At the DFT (r2SCAN) level, a Ta atom occupying a Mo lattice site in 2H-MoS2 (space group P6_3/mmc) (2H stacking, cell parameters taken from experiment, defect charge -1) (remark: such values missed their lab check, which had only other elements) shows an initial-state contribution to the S 2p XPS binding-energy shift from the pristine crystal, averaged over 6 atoms 2.4 Å from the defect centre of -0.70 eV, an initial-state contribution to the Mo 3d XPS binding-energy shift from the pristine crystal, averaged over 6 atoms 3.2 Å from the defect centre of -0.50 eV and an initial-state contribution to the S 2p XPS binding-energy shift from the pristine crystal, averaged over 3 atoms 4.0 Å from the defect centre of -0.39 eV.

At the DFT (r2SCAN) level, a tungsten divacancy in 2H-WS2 (space group P6_3/mmc) (2H stacking, cell parameters taken from experiment, defect charge 0) (remark: such values missed their lab check, which had only other elements) shows an initial-state shift in S 2p core-electron binding energy (ΔCEBE) from its perfect-crystal value, for a single atom 3.4 Å from the defect center of -1.02 eV, an initial-state shift in S 2p core-electron binding energy (ΔCEBE) from its perfect-crystal value, for a single atom 3.5 Å from the defect center of -0.24 eV, an initial-state shift in S 2p core-electron binding energy (ΔCEBE) from its perfect-crystal value, for a single atom 3.6 Å from the defect center of -0.56 eV, an initial-state shift in W 4f core-electron binding energy (ΔCEBE) from its perfect-crystal value, for a single atom 3.7 Å from the defect center of 0.36 eV, an initial-state shift in S 2p core-electron binding energy (ΔCEBE) from its perfect-crystal value, for a single atom 3.7 Å from the defect center of -1.08 eV and an initial-state shift in S 2p core-electron binding energy (ΔCEBE) from its perfect-crystal value, for a single atom 3.9 Å from the defect center of 0.29 eV.